Computed values

The reaction O-H* + HfCp2Me2 → O-Hf(C5H5)2Me* + CH4 (HfCp2Me2 = bis(cyclopentadienyl)dimethylhafnium) at a full inhibitor layer of butylphosphonic acid (bound by BuPO3H2 + OH* → PC4H10O3* + H2O; 3.4 per nm²) on amorphous SiO2 with 4.1×10¹⁴ OH/cm² (A = 1.45 nm² per cell) was studied in optB88-vdW//r²SCAN+rVV10 (remark: not checked against measurements; from a constrained structure, not a true saddle; one patch of a glass that a learned potential made; the slab has a lower form), where its saddle-point energy relative to the isolated reactants equals 2.36 eV, its reaction barrier from the adsorbed state equals 3.46 eV and its transition-state energy difference between the inhibited and uninhibited surfaces (inhibited − uninhibited, each at its best site) equals 3.42 eV.
Within r²SCAN+rVV10, a free-standing (010) slab of monoclinic (P21/c) HfO2 with 6 cation layers (O → NH substitution, 2 per 26 Å² on each side) (remark: not checked against measurements; sensitive to the arrangement of H; the k-mesh can miss a band edge) is found to have an ionisation potential averaged over the two faces of 5.84 eV, an electron affinity averaged over both surfaces of 1.48 eV and a calculated band gap (counting any surface states) of 4.37 eV.
Within HSE06-D3(BJ)//r²SCAN+rVV10, the reaction OH* + AcOH → OAc* + H2O (AcOH = acetic acid) on amorphous TiO2 with 4.1×10¹⁴ OH/cm² (A = 1.46 nm² per cell) (remark: not checked against measurements; one patch of a glass that a learned potential made) is found to have a reaction energy to the adsorbed products, relative to the separated reactants of -1.15 eV, a ΔEr for non-interacting reactants going to non-interacting products of -0.72 eV and a desorption energy of the gaseous by-product of 0.43 eV.
Within ωB97M-V//ωB97X-D3(BJ), the reaction InCl(AsH3)(g) + e⁻ → In(AsH3)⁺(g) + Cl⁻(g) + e⁻ (remark: not checked against measurements) is found to have a thermodynamic threshold energy at 0 K of 6.18 eV.
the clean W-terminated WC(0001) surface with an adsorbed Ta_4 cluster (lowest-lying isomer found, unreacted with the support) was studied in r²SCAN+rVV10 (remark: this method missed its lab check), where its Eb = [n E_adatom/slab − E_cluster/slab − (n − 1) E_slab]/n equals 0.66 eV, its energy to remove one atom from the cluster as an isolated adatom equals 1.00 eV, its formation energy per atom relative to the bulk metal equals 0.99 eV, its per-atom atomization energy of the supported cluster, to free atoms and the bare surface equals 7.31 eV and its E_2 + E_2 − EN (adsorbed clusters, N the total number of atoms) equals 1.58 eV.
The reaction OctPO3H2 → C8H18O3P* + H* (by O-H scission; OctPO3H2 = octylphosphonic acid) on bare W(110) surface (A = 1.48 nm² per cell) was studied in RPBE//r²SCAN+rVV10 (remark: not checked against measurements), where its reaction energy to the adsorbed products, relative to the separated reactants equals -1.39 eV.
Within r²SCAN ΔSCF on r²SCAN+rVV10 geometries, a surface Mo atom (bonded to O and 10 Mo, and to O of the adsorbate; 1.2 Å below the adsorbate-free surface's top heavy atom; one of 2 alike) beside reacted Si(OEt)4 (split into C6H15O3Si (on Mo and O) and C2H5O (on Mo)) on (110) surface of molybdenum with a 2×1 superstructure of oxygen in threefold hollows at half-monolayer coverage (0.89 nm⁻² coverage) (remark: its lab check passed, but had no case like this; other products may be lower) is found to have an EB(Mo 3d5/2) (EF = 0, calibrated to one experimental line) of 228.16 eV, a Mo 3d5/2 binding energy shift relative to the substrate peak of 0.27 eV, a Mo 3d5/2 initial-state shift vs. the substrate line of 0.37 eV and a final-state term of ΔEB(Mo 3d5/2) relative to the substrate peak of -0.10 eV.
Ru(0001) with adsorbed CF3 was studied in rev-vdW-DF2 (remark: this method missed its lab check), where its formation energy referenced to gas-phase HF, CH4 and H2 equals 2.12 eV.
Al(N(CH3)2)F2* → AlF2* + N(CH3)2* on the Al-terminated Al3Ti(110) surface was studied in r²SCAN+rVV10//rev-vdW-DF2 (remark: the same calculation in rev-vdW-DF2 missed its lab check), where its energy barrier for the surface reaction from the adsorbed initial state equals 1.04 eV and its Ea,app (from the gas-phase reactant) equals -1.71 eV.
Within DFT-PBEsol, tetragonal (P42/nmc) HfO2 with Al on 12.5% of the cation sites and compensating vacancies on 3.12% of the O sites, with the dopants filling adjacent cation planes in turn, normal to the polar phase's a axis (Hf28Al4O62 cell at its equilibrium lattice parameters) (remark: the same calculation in r2SCAN+rVV10 missed its lab check; the tetragonal cell is distorted, and is tetragonal only on average; the cell is held, and may deform if free) is found to have a mean static relative permittivity at constant strain of 30.7, a smallest principal component of the clamped static dielectric tensor of 21.0, an intermediate principal static dielectric constant (strain-clamped) of 32.1 and a largest principal static dielectric constant at fixed strain of 39.1.
Within harmonic transition-state theory on rev-vdW-DF2, Ta(NH2)F3* dissociation into TaF3* + NH2* on the nitrogen-terminated (10-11) surface of ε-TaN (remark: this method missed its lab check on barriers) is found to have a 200 °C forward rate constant, log10(k/s⁻¹) of 6.3, a 300 °C forward rate constant, log10(k/s⁻¹) of 7.5, a 400 °C forward rate constant, log10(k/s⁻¹) of 8.4 and a log10 of the site-normalized backward rate constant in s⁻¹ at unit coverages, 300 °C of 4.7.
Within rev-vdW-DF2, the surface reaction HCN_ads → CH_ads + N_ads on NiSi(111), Ni/Si termination (remark: this method missed its lab check) is found to have an energy barrier for the surface reaction from the adsorbed initial state of 1.45 eV and an Ea,app (from the gas-phase reactant) of -0.69 eV.